1. LaAu2Ge3 (I4/mmm): DFT (r2SCAN) wavelength of the reflectance dip 650 nm, reflectance at the dip minimum 51 %
2. Rb3Sc2CrTe6 (C2/m): r²SCAN+rVV10 valence band effective density of states N_v at 300 K 1.2e+19 cm^-3, spacing between the uppermost valence band and the next one of like spin 0.00 eV, energy spacing ΔE between the α- and β-spin valence-band tops 0.07 eV
3. MnNi2Ge3 (Cmmm): DFT (r2SCAN) avg. Bader charge (Mn) 0.54 e, avg. Bader charge (Ni) -0.19 e, avg. Bader charge (Ge) -0.05 e
4. half-Heusler ThNiSn: DFT (r2SCAN) bulk/shear modulus ratio 1.99, longitudinal elastic wave velocity (v_l) 4.27 km s⁻¹, shear sound velocity 2.34 km s⁻¹, average acoustic velocity 2.61 km s⁻¹, Debye temperature (Θ_D) 271 K, κ_min 0.61 W/(m·K)